At the r2SCAN meta-GGA level, an O atom (bonded to 1 In, 1 Ga and 2 Zn; to 1 In, 1 Ga and 1 Zn without the defect; 3.18 Å from the defect) at an O vacancy (charge 0; the missing O was bonded to 2 Ga and 1 Zn; nearest metals Zn at 1.4 Å, Ga at 1.6 Å, Ga at 2.6 Å, Ga at 3.2 Å and Zn at 3.5 Å) in amorphous InGaZnO4 (cooled at 3 K/ps) (remark: not checked against measurements; a learned potential made the glass; with the core hole its sign may differ) shows an initial-state O 1s binding-energy shift (relative to its element's mean in the defect-free film) of -0.44 eV and an initial-state O 1s binding-energy shift (relative to the same atom without the defect) of -0.08 eV.